{"formula": "O4 Pb1 Pt1", "sg": "#65", "xc": "MACE-MPA-0 (machine-learned potential)", "remark": "without LO-TO splitting", "maximum zone-center phonon frequency (no LO-TO splitting) [cm⁻¹]": 581}
{"formula": "Cs1 Cu1 Se2 Zn1", "sg": "#67", "xc": "DFT (PBEsol)", "wavenumber of the lowest-lying optical phonon at the Brillouin zone centre (negative if imaginary) [cm⁻¹]": -48.10, "average high-frequency dielectric constant": 5.889, "n_avg (long-wavelength limit, mean over directions)": 2.427}
{"formula": "Ba2MgRh", "sg": "R3m", "xc": "optB88-vdW", "D(E) averaged from about 0.2 eV below to about 0.2 eV above EF [states/eV per atom]": 1.000, "average band velocity magnitude at EF [10⁵ m/s]": 2.614}
{"formula": "Mg1 O2 Zn1", "sg": "#115", "case": "-1.5% biaxial strain in the (001) plane", "xc": "r2SCAN meta-GGA", "unit-cell parameter a [angstrom]": 3.182, "length of lattice vector c [angstrom]": 9.269, "calculated density [g/cm³]": 4.307, "average distance from each atom to its closest neighbor [angstrom]": 1.963, "min. Zn–1NN distance [angstrom]": 1.971, "distance from Zn to its farthest first-shell neighbor [angstrom]": 1.977}
{"formula": "Ag3 Au2 La4 Zn3", "sg": "#42", "xc": "rev-vdW-DF2", "D(E) averaged from about 0.4 eV below to about 0.4 eV above EF [states/eV per atom]": 0.788}
{"formula": "AgAu2TeSe3I", "sg": "Cm", "case": "-1.5% uniaxial strain along [001]", "xc": "RS-DDH", "calculated band-gap energy [eV]": 1.31}
{"formula": "B3 In1 N4", "sg": "#115", "xc": "DFT (PBEsol)", "single-crystal elastic constant C33 [GPa]": 595.8, "single-crystal elastic constant C44 [GPa]": 166.1, "ν (Hill average)": 0.233, "isotropic aggregate VP [km/s]": 9.979, "polycrystalline transverse sound velocity [km/s]": 5.885, "θD from elastic constants [K]": 982.3}
{"formula": "SnGeSi8", "sg": "Cm", "xc": "r2SCAN meta-GGA", "ΔHf [eV atom⁻¹]": 0.05}
{"formula": "As1 Ba2 P1 S6", "sg": "#146", "xc": "rev-vdW-DF2", "mh* (harmonic average over directions) [mₑ]": 0.666}
{"formula": "CdInPS", "sg": "R3m", "case": "+2.4% uniaxial strain along [0001], other dimensions held", "xc": "TASK", "calculated band-gap energy [eV]": 1.82}
{"formula": "Ag2 Al3 Co1", "sg": "#123", "xc": "HISS", "magnetic moment [μB per atom]": 0.17}
{"formula": "Hf4 S6 Se4 Ti1", "sg": "#156", "xc": "rVV10", "wavenumber of the lowest-lying optical phonon at the Brillouin zone centre (negative if imaginary) [cm⁻¹]": -78.08}
{"formula": "O1 Sn2 Ti6", "sg": "#164", "xc": "MACE-MPA-0 (machine-learned potential)", "single-crystal elastic constant C44 [GPa]": 56.88, "ν (Hill average)": 0.329, "isotropic aggregate VP [km/s]": 5.794, "polycrystalline transverse sound velocity [km/s]": 2.924, "θD from elastic constants [K]": 385.8}
{"formula": "Ba1 O3 Sn1", "sg": "#148", "xc": "r2SCAN+D3(BJ)-ATM", "remark": "without LO-TO splitting", "maximum zone-center phonon frequency (no LO-TO splitting) [cm⁻¹]": 614, "experimental value": "Ba1 O3 Sn1 (cubic perovskite, Pm-3m): highest zone-centre phonon 723 cm⁻¹ (single crystal, LO3 mode, flux-grown, far-IR spectroscopy)"}
{"formula": "Nb1 Si4 V1 W2", "sg": "#25", "xc": "PET-OMat-S (machine-learned potential)", "remark": "doubtful: it relaxed to a cell whose proportions differ from the given one's by over 8%", "K0 [GPa]": 183}
{"formula": "Ir1 Mg1 Ru1 Ti1", "sg": "#216", "case": "+1% biaxial strain in the (111) plane", "xc": "PBEsol+DMFT", "largest local d moment surviving at long times in the paramagnet [μB]": 0.066, "max. d-shell μ_inst [μB]": 1.544, "m*/m_band": 1.098}
{"formula": "Mo1 Rh1", "sg": "#65", "xc": "LDA (VWN)", "D(E) averaged from about 0.4 eV below to about 0.4 eV above EF [states/eV per atom]": 0.653}
{"formula": "Ba1 Cl4 F2 Si1", "sg": "#139", "xc": "r2SCAN meta-GGA", "ω_max(Γ) of the simulation cell [cm⁻¹]": 781.8}
{"formula": "Ga1 N2 Sc1", "sg": "#26", "case": "on the lattice of ScAlN2", "xc": "HSE06 hybrid DFT", "calculated band-gap energy [eV]": 2.75}
{"formula": "ScHfTaO6", "sg": "P42nm", "xc": "DFT (PBEsol)", "remark": "doubtful", "electron effective mass [mₑ]": 1.43}
{"formula": "CaBiAsO6", "sg": "P312", "case": "-1% biaxial strain in the (11-20) plane", "xc": "HSE06 hybrid DFT", "calculated band-gap energy [eV]": 3.29}
{"formula": "C1 Hf2 In1", "sg": "#166", "xc": "r2SCAN meta-GGA", "average volume per atom [Å³/atom]": 17.6}
{"formula": "ScIrGa2", "sg": "Cmcm", "xc": "r2SCAN-L", "D(E) averaged from about 0.2 eV below to about 0.2 eV above EF [states/eV per atom]": 0.594}
{"formula": "Br1 Cl1 Lu1 Sc1 Te2", "sg": "#25", "case": "-1.5% biaxial strain in the (001) plane", "xc": "rVV10", "strain energy Es [meV per atom]": 4.340, "mean in-plane stress (negative in compression) [GPa]": -1.513}